Relaxed structures from a DFT study of atomic N adsorbed on β-Si3N4(0001) with 6.0 Si-H and 6.0 NH per nm²

They can include metastable forms and reference structures, such as a clean host or a free molecule. Learned potentials proposed many of the starting structures, and made any amorphous part.

A slab (H36N61Si45, net moment 1 μB), relaxed in r2SCAN+rVV10 with the first 60 atoms held:
142
Lattice="13.1581 0 0 -6.5791 11.3953 0 0 0 25" pbc="T T F"
H 10.907 0.976 5
H 6.859 1.361 5
H 1.971 1.461 5
H 4.328 4.775 5
H 0.28 5.159 5
H 8.55 5.26 5
H -2.251 8.573 5
H 6.859 8.957 5
H 1.971 9.058 5
H 4.546 1.866 5.36
H -0.657 2.727 5.36
H 9.268 3.005 5.359
H -2.033 5.664 5.36
H 5.922 6.525 5.36
H 2.689 6.803 5.359
H 4.546 9.463 5.36
H -0.657 10.323 5.36
H -3.89 10.602 5.359
N 8.772 0 6.197
Si 10.487 0.212 6.197
Si 7.731 1.379 6.197
Si 1.52 2.207 6.197
N -0.203 2.392 6.197
N 4.609 2.426 6.197
N 8.752 2.779 6.197
N 2.193 3.798 6.197
Si 3.908 4.011 6.197
Si 1.152 5.177 6.197
Si 8.099 6.006 6.197
N -1.97 6.225 6.197
N 6.376 6.191 6.197
N 2.173 6.577 6.197
N -4.386 7.597 6.197
Si -2.672 7.809 6.197
Si 7.731 8.975 6.197
Si 1.52 9.804 6.197
N -0.203 9.989 6.197
N 4.609 10.023 6.197
N -4.406 10.375 6.197
N 4.386 0 7.649
N 10.985 1.02 7.649
N 1.97 1.372 7.649
N 6.782 1.406 7.649
Si 5.059 1.591 7.649
Si -1.152 2.42 7.649
Si 9.251 3.586 7.649
N -2.193 3.799 7.649
N 4.406 4.818 7.649
N 0.203 5.205 7.649
N 8.549 5.171 7.649
Si -1.52 5.389 7.649
Si 5.427 6.218 7.649
Si 2.672 7.384 7.649
N 4.386 7.597 7.649
N -2.173 8.617 7.649
N 1.97 8.969 7.649
N 6.782 9.003 7.649
Si 5.059 9.188 7.649
Si -1.152 10.017 7.649
Si -3.908 11.183 7.649
N 8.772 0.002 9.111
Si 10.489 0.202 9.095
Si 7.739 1.387 9.095
Si 1.506 2.21 9.095
N -0.22 2.392 9.101
N 4.616 2.413 9.104
N 8.76 2.792 9.103
N 2.192 3.798 9.115
Si 3.909 3.999 9.095
Si 1.161 5.184 9.093
Si 8.089 6.01 9.095
N -1.962 6.211 9.104
N 6.361 6.189 9.104
N 2.182 6.589 9.102
N -4.385 7.597 9.112
Si -2.668 7.798 9.095
Si 7.74 8.982 9.094
Si 1.509 9.81 9.093
N -0.219 9.991 9.104
N 4.616 10.01 9.104
N -4.397 10.388 9.104
N 10.966 1.019 10.533
N 1.977 1.388 10.536
N 6.792 1.392 10.535
N 4.381 4.82 10.536
N 0.215 5.192 10.534
N 8.564 5.188 10.534
N -2.19 8.616 10.536
N 1.982 8.989 10.531
N 6.794 8.981 10.533
Si 5.076 1.592 10.569
Si -1.158 2.402 10.57
Si 9.246 3.6 10.568
Si -1.501 5.385 10.567
Si 5.418 6.203 10.568
Si 2.666 7.404 10.563
Si 5.078 9.188 10.569
Si -1.159 10.003 10.569
Si -3.916 11.199 10.57
N 4.386 0.001 10.684
N -2.191 3.798 10.678
N 4.388 7.597 10.681
N 2.12 6.548 11.948
Si 10.481 0.256 12.011
Si 7.705 1.351 12.008
Si 1.546 2.195 12.009
N -0.154 2.365 11.957
N 4.596 2.493 11.953
N 8.704 2.743 11.954
Si 3.891 4.054 12.009
Si 1.12 5.159 12.004
Si 8.14 5.991 12.008
N 6.434 6.161 11.952
N -1.97 6.285 11.959
Si -2.68 7.851 12.011
Si 7.704 8.941 12.006
Si 1.565 9.797 12.005
N -0.142 9.961 11.953
N 4.606 10.088 11.952
N -4.458 10.335 11.953
N 8.775 0.002 12.156
N 2.182 3.805 12.164
N -4.382 7.592 12.158
H -0.54 2.904 12.727
H 4.526 1.931 12.791
H 9.235 2.956 12.788
H -2.061 5.694 12.778
H 5.978 6.477 12.798
H 2.654 6.761 12.78
H 4.572 9.538 12.801
H -0.594 10.3 12.792
H -3.965 10.581 12.801
H 10.949 1.039 13.174
H 2.019 1.401 13.166
H 6.785 1.364 13.168
H 4.359 4.842 13.172
H 8.585 5.191 13.171
H -2.208 8.635 13.174
H 2.01 8.994 13.167
H 6.789 8.953 13.17
N 0.03 5.042 13.361
H 0.196 5.746 14.082

A slab (H36N61Si45, net moment 1 μB), relaxed in r2SCAN+rVV10 with the first 60 atoms held:
142
Lattice="13.1581 0 0 -6.5791 11.3953 0 0 0 25" pbc="T T F"
H 10.907 0.976 5
H 6.859 1.361 5
H 1.971 1.461 5
H 4.328 4.775 5
H 0.28 5.159 5
H 8.55 5.26 5
H -2.251 8.573 5
H 6.859 8.957 5
H 1.971 9.058 5
H 4.546 1.866 5.36
H -0.657 2.727 5.36
H 9.268 3.005 5.359
H -2.033 5.664 5.36
H 5.922 6.525 5.36
H 2.689 6.803 5.359
H 4.546 9.463 5.36
H -0.657 10.323 5.36
H -3.89 10.602 5.359
N 8.772 0 6.197
Si 10.487 0.212 6.197
Si 7.731 1.379 6.197
Si 1.52 2.207 6.197
N -0.203 2.392 6.197
N 4.609 2.426 6.197
N 8.752 2.779 6.197
N 2.193 3.798 6.197
Si 3.908 4.011 6.197
Si 1.152 5.177 6.197
Si 8.099 6.006 6.197
N -1.97 6.225 6.197
N 6.376 6.191 6.197
N 2.173 6.577 6.197
N -4.386 7.597 6.197
Si -2.672 7.809 6.197
Si 7.731 8.975 6.197
Si 1.52 9.804 6.197
N -0.203 9.989 6.197
N 4.609 10.023 6.197
N -4.406 10.375 6.197
N 4.386 0 7.649
N 10.985 1.02 7.649
N 1.97 1.372 7.649
N 6.782 1.406 7.649
Si 5.059 1.591 7.649
Si -1.152 2.42 7.649
Si 9.251 3.586 7.649
N -2.193 3.799 7.649
N 4.406 4.818 7.649
N 0.203 5.205 7.649
N 8.549 5.171 7.649
Si -1.52 5.389 7.649
Si 5.427 6.218 7.649
Si 2.672 7.384 7.649
N 4.386 7.597 7.649
N -2.173 8.617 7.649
N 1.97 8.969 7.649
N 6.782 9.003 7.649
Si 5.059 9.188 7.649
Si -1.152 10.017 7.649
Si -3.908 11.183 7.649
Si 10.485 0.204 9.093
Si 7.743 1.384 9.091
Si 1.503 2.207 9.098
N -0.222 2.391 9.103
N 4.621 2.426 9.092
N 8.771 2.781 9.095
N 2.184 3.796 9.111
Si 3.9 3.999 9.088
Si 1.155 5.185 9.097
Si 8.088 6.01 9.089
N -1.967 6.221 9.101
N 6.359 6.187 9.104
N 2.179 6.589 9.104
N 8.76 7.599 9.12
Si -2.682 7.806 9.095
Si 7.736 8.993 9.121
Si 1.511 9.802 9.094
N -0.213 9.965 9.099
N 4.613 10.011 9.102
N -4.401 10.396 9.118
N 2.191 11.391 9.112
N 10.961 1.02 10.534
N 1.965 1.39 10.548
N 6.806 1.414 10.533
Si 5.092 1.603 10.549
N 4.369 4.811 10.532
N 0.204 5.198 10.535
N 8.58 5.173 10.51
N -2.24 8.643 10.54
N 1.983 8.988 10.538
N 4.431 0.018 10.576
Si -1.164 2.406 10.566
Si 9.255 3.587 10.556
Si -1.514 5.399 10.567
Si 5.408 6.184 10.558
Si 2.657 7.397 10.572
N 6.774 8.983 10.569
Si 5.049 9.187 10.565
Si -1.163 10.003 10.554
Si -3.862 11.226 10.572
N -2.189 3.801 10.675
N 4.383 7.587 10.684
N 4.581 2.47 11.942
N 6.442 6.085 11.928
N -2.013 6.306 11.941
N -0.161 9.957 11.948
Si 10.461 0.255 12.005
Si 7.699 1.36 12.011
Si 1.544 2.201 12.027
N -0.16 2.372 11.952
N 8.716 2.741 11.95
Si 3.882 4.035 12.001
Si 1.113 5.152 12.008
Si 8.152 5.935 11.99
N 2.11 6.546 11.958
Si -2.732 7.867 12.011
Si 1.544 9.796 12.009
N 4.579 10.083 11.955
Si 7.406 8.674 12.149
N 8.759 0.002 12.16
N 2.181 3.806 12.155
N 8.719 7.566 12.158
N -4.077 10.692 12.184
H 4.429 1.866 12.742
H -0.623 2.681 12.796
H 9.25 2.957 12.781
H -1.998 5.774 12.801
H 5.956 6.197 12.806
H 2.628 6.77 12.798
H 4.444 9.503 12.773
N -5.117 10.159 12.805
H -0.634 10.269 12.787
H 6.361 8.36 13.144
H 10.935 1.041 13.168
H 6.781 1.387 13.169
H 1.941 1.461 13.238
H 4.359 4.824 13.162
H 0.191 5.168 13.167
H 8.588 5.151 13.163
H -2.276 8.628 13.191
H 1.989 8.998 13.174
H -5.134 10.357 13.803

A slab (H36N61Si45, net moment 1 μB), relaxed in r2SCAN+rVV10 with the first 60 atoms held:
142
Lattice="13.1581 0 0 -6.5791 11.3953 0 0 0 25" pbc="T T F"
H 10.907 0.976 5
H 6.859 1.361 5
H 1.971 1.461 5
H 4.328 4.775 5
H 0.28 5.159 5
H 8.55 5.26 5
H -2.251 8.573 5
H 6.859 8.957 5
H 1.971 9.058 5
H 4.546 1.866 5.36
H -0.657 2.727 5.36
H 9.268 3.005 5.359
H -2.033 5.664 5.36
H 5.922 6.525 5.36
H 2.689 6.803 5.359
H 4.546 9.463 5.36
H -0.657 10.323 5.36
H -3.89 10.602 5.359
N 8.772 0 6.197
Si 10.487 0.212 6.197
Si 7.731 1.379 6.197
Si 1.52 2.207 6.197
N -0.203 2.392 6.197
N 4.609 2.426 6.197
N 8.752 2.779 6.197
N 2.193 3.798 6.197
Si 3.908 4.011 6.197
Si 1.152 5.177 6.197
Si 8.099 6.006 6.197
N -1.97 6.225 6.197
N 6.376 6.191 6.197
N 2.173 6.577 6.197
N -4.386 7.597 6.197
Si -2.672 7.809 6.197
Si 7.731 8.975 6.197
Si 1.52 9.804 6.197
N -0.203 9.989 6.197
N 4.609 10.023 6.197
N -4.406 10.375 6.197
N 4.386 0 7.649
N 10.985 1.02 7.649
N 1.97 1.372 7.649
N 6.782 1.406 7.649
Si 5.059 1.591 7.649
Si -1.152 2.42 7.649
Si 9.251 3.586 7.649
N -2.193 3.799 7.649
N 4.406 4.818 7.649
N 0.203 5.205 7.649
N 8.549 5.171 7.649
Si -1.52 5.389 7.649
Si 5.427 6.218 7.649
Si 2.672 7.384 7.649
N 4.386 7.597 7.649
N -2.173 8.617 7.649
N 1.97 8.969 7.649
N 6.782 9.003 7.649
Si 5.059 9.188 7.649
Si -1.152 10.017 7.649
Si -3.908 11.183 7.649
Si 10.487 0.204 9.093
Si 7.746 1.385 9.09
Si 1.499 2.213 9.088
N -0.223 2.393 9.104
N 4.62 2.426 9.096
N 8.775 2.782 9.098
N 2.18 3.799 9.112
Si 3.896 4.001 9.088
Si 1.149 5.188 9.099
Si 8.089 6.009 9.093
N -1.968 6.215 9.098
N 6.358 6.18 9.104
N 2.174 6.59 9.105
N 8.765 7.598 9.126
Si -2.675 7.803 9.095
Si 7.734 8.988 9.128
Si 1.512 9.805 9.094
N -0.212 9.977 9.099
N 4.61 10.01 9.101
N -4.403 10.4 9.113
N 2.194 11.393 9.112
N 10.966 1.022 10.533
N 1.966 1.393 10.534
N 6.811 1.415 10.533
N 4.354 4.817 10.529
N 0.198 5.198 10.541
N 8.578 5.172 10.516
N -2.215 8.633 10.526
N 1.986 8.988 10.538
Si -3.849 11.245 10.544
N 4.436 0.025 10.611
Si 5.103 1.613 10.555
Si -1.161 2.41 10.57
Si 9.258 3.589 10.56
Si -1.523 5.415 10.578
Si 5.408 6.181 10.559
Si 2.651 7.393 10.573
N 6.757 8.942 10.56
Si 5.045 9.176 10.561
Si -1.159 9.997 10.558
N -2.184 3.805 10.69
N 4.375 7.58 10.69
N 4.592 2.489 11.943
N 6.433 6.048 11.93
N -2.045 6.334 11.932
N -0.156 9.959 11.95
N -4.137 10.318 11.947
Si 10.464 0.257 12.003
Si 7.706 1.355 12.012
Si 1.563 2.206 12.006
N -0.147 2.346 11.96
N 8.723 2.734 11.951
Si 3.882 4.048 12.003
Si 1.104 5.155 12.014
Si 8.146 5.922 12.006
N 2.104 6.544 11.963
Si -2.773 7.915 12.011
Si 1.547 9.793 12.01
N 4.6 10.091 11.953
N 2.179 3.805 12.169
N 8.692 7.555 12.207
Si 7.381 8.654 12.163
N 2.186 11.393 12.159
N -5.208 10.212 12.732
H 4.522 1.914 12.773
H -0.595 2.716 12.789
H 9.249 2.957 12.786
H -2.064 5.799 12.792
H 5.952 6.21 12.803
H 2.623 6.77 12.801
H 4.461 9.512 12.772
H -0.635 10.224 12.801
H -5.818 11.033 12.805
H 2.013 1.379 13.149
H 6.288 8.319 13.096
H 10.938 1.04 13.167
H 6.786 1.382 13.169
H 4.349 4.835 13.167
H 8.586 5.121 13.165
H 0.178 5.162 13.17
H -2.269 8.635 13.194
H 1.994 8.995 13.174
